Simulation summary

Formula  Space group  Case  Theory  Remark  Result
Ba<sub>2</sub>Ag<sub>4</sub>SbAs<sub>3</sub>  C222, No. 21  Sn<sub>As</sub> (5-fold site), 1 in 9  N12  doubtful: it includes the strain energy of another functional's geometry  substitution energy 0.61 eV
Ag2RhCl6  R-3  sheet, 1 layer  r2SCAN+D3(BJ)-ATM+SOC  -  cleavage energy 0.20 J/m²
CdNiF<sub>4</sub>  -  (010) thin film, about 10 Å thick ({110} on the underlying tetragonal axes), with H for the outermost F  DFT-r2SCAN  doubtful  ionization potential 5.23 eV
Pd<sub>2</sub>S<sub>3</sub>  Pmmn, No. 59  neutral H<sub>i</sub>, 30-atom cell, Pd-rich  rVV10  -  defect formation energy 0.81 eV